According to HSE06, Lu on Hf's site next to Zr on Hf's site in monoclinic HfO2 (P21/c) (charge 0, spin 1/2, about C1 symmetry, nucleus: Hf with 7 O at 2.04 to 2.20 Å, 2.11 Å from the atom with the most spin) (remark: the isotropic part lacks core polarization) has an isotropic hyperfine coupling constant of ¹⁷⁷Hf of -19.9 MHz and a dipolar ¹⁷⁷Hf hyperfine coupling constant T (A∥ = a_iso + 2T) of -0.77 MHz.